Computed values

crystal, system, method, remark, result
gaseous Se(NHMe)2⁺, "doublet, cation of: bis(methylamido)selenium", ωB97X-D3(BJ), -, Hirshfeld charge on Se 0.49 e; least positive Hirshfeld charge on one methylamido ligand 0.15 e; most positive Hirshfeld charge on one methylamido ligand 0.35 e; Hirshfeld spin population on the Se atom 0.48; lowest Hirshfeld spin population on one methylamido ligand 0.04; highest Hirshfeld spin population on one methylamido ligand 0.49
gaseous SeMe(vinyl)⁻, "doublet, in loosely held pieces, anion of: methyl(vinyl)selenium", ωB97X-D3(BJ), the ion is at best metastable, Hirshfeld charge on Se -0.58 e; Hirshfeld spin population on the Se atom 0.00
gaseous SeO2Cl, name: chlorodioxoselenium, ωB97X-D3(BJ), -, Hirshfeld charge on Se 0.61 e; Hirshfeld charge on each O atom -0.28 e; Hirshfeld charge on Cl -0.05 e; Hirshfeld spin population on the Se atom 0.27; Hirshfeld spin population per O atom 0.29; Hirshfeld spin population on the Cl atom 0.16
gaseous SeCl(SH)⁻, "doublet, anion of: chloro(sulfanyl)selenium", ωB97X-D3(BJ), -, Hirshfeld charge on Se -0.18 e; Hirshfeld charge on Cl -0.60 e; sum of Hirshfeld atomic charges over the SH fragment -0.21 e; Hirshfeld spin population on the Se atom 0.65; Hirshfeld spin population on the Cl atom 0.18; Hirshfeld spin population on the sulfanyl ligand 0.17